DFT results

We ran r2SCAN+rVV10 on a freestanding (001)-oriented tetragonal HfO2 (P42/nmc) thin film with a thickness of 4 cation layers ((a, b, c) = (3.6, 3.6, 5.2) Å for indexing, 2:1 F-for-O exchange on both faces, 2 O replaced per face per 25 Å² cell) (remark: not checked against measurements; the film left that phase as it relaxed, and what it became depends on the search) and found that its slab excess energy over the bulk crystal and isolated HF and H2O at 0 K, divided by the combined area of both faces is -1.332 J/m2, its energy with respect to the bulk monoclinic (P21/c) phase and isolated HF and H2O molecules at 0 K is -400.8 meV per cation, its energy of the exchange reaction between the bare film and HF, evolving H2O, per O replaced by 2 F (negative if exothermic) is -2.448 eV and its magnitude of the vacuum-level step across the film is 0.01 eV.
When a substrate-free Hf0.5Zr0.5O2 film with a thickness of 8 cation layers, cut parallel to the (011) plane of the polar Pca21 crystal (polar axis: c, ordering: alternate Hf and Zr planes, adsorbate loading per face: 1 H2O per 37 Å²) is calculated with r2SCAN on r2SCAN+rVV10 geometries (remark: not checked against measurements; includes the effect of the field from its faces' net charge; it may have no barrier to the lower form; only metastable), the surface excess energy per unit area relative to the parent crystal and gaseous H2O at 0 K, averaged over both sides is 0.954 J/m2 and the relative energy (references: bulk monoclinic P21/c and free H2O, 0 K) is 333.6 meV per cation.
We ran PBEsol on r2SCAN+rVV10 geometries on a substrate-free ZrO2 film with a thickness of 8 cation layers, cut parallel to the (101) plane of the polar Pca21 crystal (polar axis [001], HF-covered surfaces (3 HF/37 Å² each)) (remark: not checked against measurements; includes the effect of the field from its faces' net charge; it may have no barrier to the lower form; only metastable) and found that its surface excess energy per unit area relative to the parent crystal and gaseous HF at 0 K, averaged over both sides is -0.629 J/m2, its relative energy (references: bulk monoclinic P21/c and free HF, 0 K) is -129.7 meV per cation and its energy of adsorption on the initially bare film, per HF (negative when energetically favoured) is -1.861 eV.
When an isolated Al2O3(-201) slab of 4 cation layers built from the θ phase (C2/m) (11.8 x 2.9 x 5.6 Å reference cell for hkl, uncovered surfaces) is calculated with r2SCAN on r2SCAN+rVV10 geometries (remark: not checked against measurements; the film left that phase as it relaxed, and what it became depends on the search), the slab energy in excess of the bulk crystal divided by the total area of both surfaces is 1.463 J/m2, the energy relative to the bulk α (corundum, R-3c) phase is 523.9 meV per cation and the magnitude of the vacuum-level step across the film is 0.00 eV.